Ru(0001) (clean surface), bis(2,4-dimethylpentadienyl)ruthenium adsorbed on a full inhibitor layer of aniline (bound by aniline → C6H6N* + ½ H2; 1.9 per nm²), less one molecule per cell,, 1.57 nm² cell by transition-state theory on optB88-vdW//r2SCAN+rVV10 (remark: not checked against measurements; with estimated vibrations) -> Arrhenius E$_{des}$ for intact molecular desorption at 250 °C 2.09 eV, decadic logarithm of the molecular desorption rate constant in s⁻¹ at 150 °C -5.3, decadic logarithm of the molecular desorption rate constant in s⁻¹ at 250 °C -0.5, decadic logarithm of the molecular desorption rate constant in s⁻¹ at 350 °C 2.7